We ran rVV10 on ZrTeSe4 (C2/m) and found that its hole mass (harmonic mean over directions) is 0.131 m_e, its shear modulus (Hill average) is 20.28 GPa, its Young's modulus (Hill average) is 50.62 GPa and its Poisson's ratio (Hill average) is 0.248. When the (010) surface of Pb2Sn2SeTe3 (C2/m) (4.4 Å film) is calculated with PET-OMat-S (machine-learned potential), the surface energy is 0.1 J/m². We ran r²SCAN on the Ni(Al) defect in Al2Ir3Ta (P4/mmm) (site fraction 1/8) and found that its density of states within about 0.4 eV of the Fermi level is 0.378 states/eV per atom, its spin polarisation near the Fermi level is -11.14 % and its largest spin moment on one atom is 1.088 μB. When the Mn(Pt)^{0} defect in Ni2PtMn (P4/mmm) (32-atom supercell) is calculated with r²SCAN, the density of states within about 0.4 eV of the Fermi level is 0.650 states/eV per atom, the spin polarisation near the Fermi level is -21.36 %, the net spin moment of the cell is 47.38 μB and the largest spin moment on one atom is 3.797 μB. When the (11-20) face of Cu2NiBa (R-3m) (4.2 Å thick film) is calculated with r2SCAN+rVV10, the work function is 3.4 eV. We ran HSE06 on the (010) face of Pt2Y7Se2 (Imm2) (22.6 Å thick film) (remark: doubtful: it includes the strain energy of another functional's geometry) and found that its surface energy is 1.5 J/m². We ran HSE06 on the (101) face of Ir4FeRu4 (I4/mmm) (3.4 Å thick film) (remark: doubtful: it includes the strain energy of another functional's geometry) and found that its surface energy is 3.0 J/m². When GaEr3O (Pm-3m) is calculated with r2SCAN-L, the spin polarisation near the Fermi level is -76.37 % and the largest spin moment on one atom is 2.495 μB. When an isolated sheet of Sn3S2Se4 is calculated with LDA, the computed widest gap near the Fermi level is 0.778 eV and the computed gap between filled and empty levels is 0.778 eV. When Au3Te6Br2Cl (P1) is calculated with rVV10, the bulk modulus is 35 GPa. We ran r2SCAN+rVV10 on a neutral W vacancy in WCl4 (C2/m) (40-atom cell) and found that its computed gap between filled and empty levels is 0.065 eV. We ran rVV10 on the v(Nb)^{0} defect in NbVO4 (P-6m2) (24-atom supercell) and found that its mean outward shift of the defect site's first shell of neighbours is 0.124 Å and its largest shift of a host atom is 0.175 Å. We ran r²SCAN on the (11-20) face of PdPt (P-6m2) (9.5 Å thick film) (remark: doubtful) and found that its density of states within about 0.2 eV of the Fermi level is 1.840 states/eV per atom. We ran HSEsol+SOC on the (101) face of AgBa2 (I4/mmm) (11.7 Å thick film) and found that its density of states within about 0.2 eV of the Fermi level is 0.966 states/eV per atom. We ran r2SCAN+rVV10 on PdSnSe4 (P2/m) (remark: doubtful: it includes the strain energy of another functional's geometry) and found that its formation energy is -0.4 eV per atom. When the P(As) defect (site 2 of 2) in ordered InAs0.75Sb0.25 (I-42m) (site fraction 1/12) is calculated with r²SCAN, the lattice constant a is 6.217 Å, the lattice constant c is 12.38 Å, the mean distance from the doped site to its 4 nearest neighbours is 2.600 Å and the change in volume per atom is -0.718 %. When Mo2WS5Te (Cm) is calculated with HSE12s, the computed band gap is 1.3 eV. When the I(Te) defect (site 1 of 3) in AlBa2Te4 (P21/m) (site fraction 1/16) is calculated with PBEsol (remark: doubtful), the density of states within about 0.4 eV of the Fermi level is 0.115 states/eV per atom. We ran PBEsol on Pt3PdLu4Si4 (C2) (remark: doubtful: it relaxed to a cell whose proportions differ from the given one's by over 8%) and found that its formation energy is -1.1 eV per atom. We ran LDA+U+SOC on CmO (Fm-3m) (remark: not the ground state) and found that its magnetic moment is 3.2 μB per atom. We ran PBEsol on Ag3PTe4 (Pmn21) and found that its formation energy is 0.1 eV per atom. We ran r2SCAN+D3(BJ) on HgZn2S3 (P21) and found that its hole mass (harmonic mean over directions) is 0.445 m_e. We ran r²SCAN on the (10-10) surface of Zr3Ir2RhAl3 (P-62m) (12.2 Å film) and found that its mean distance to the nearest neighbour is 2.621 Å, its distance between the film's outermost nuclei is 10.67 Å and its shortest distance between two atoms is 2.520 Å. We ran EAM (force field) on Al3Ag7 (Pmm2) and found that its bulk modulus is 100 GPa. We ran optB86b-vdW on a neutral Te-on-Se antisite (site 2 of 3) in Ge8SSe3Te4 (Pm) (32-atom cell, from the pure elements) (remark: doubtful: it includes the strain energy of another functional's geometry) and found that its formation energy is 0.4 eV. We ran r2SCAN+D3(BJ) on InK4Br5 (I4/m) and found that its hole mass (harmonic mean over directions) is 0.820 m_e. We ran HSE06 on the (100) face of CrV7 (I4/mmm) (4.2 Å thick film) and found that its work function is 4.7 eV. We ran r²SCAN on the (101) face of Al5Ni2Co2Rh (P4/mmm) (5.6 Å thick film) (remark: doubtful) and found that its work function is 4.1 eV. When the (10-11) surface of Pt2B (P63/mmc) (4.9 Å film) is calculated with HSE06 (remark: doubtful), the work function is 5.6 eV. When the (010) face of CdLiRbS2 (C2/m) (6.3 Å thick film) is calculated with r2SCAN+D3(BJ)-ATM (remark: doubtful: it includes the strain energy of another functional's geometry), the surface energy is 0.6 J/m². We ran r2SCAN+SOC on Hf5C4N (I4/m) (remark: doubtful: it includes the strain energy of another functional's geometry) and found that its formation energy is -1.3 eV per atom. We ran HSE06 on the (100) face of EuHBr (P4/nmm) (8.1 Å thick film) and found that its largest spin moment on one atom is 6.730 μB.